neutral complex [Ta(CH₄N₂O)(OH)₅] in water, octahedral, singlet, ligand bound by 1 carbonyl O; ligand, in any protonation state: urea; ωB97M-V/SMD//B3LYP-D4 with no outer waters; Wiberg bond order from Ta to the ligand's carbonyl O 0.37; lowest Wiberg bond order from Ta to hydroxide 0.70; highest Wiberg bond order from Ta to hydroxide 0.87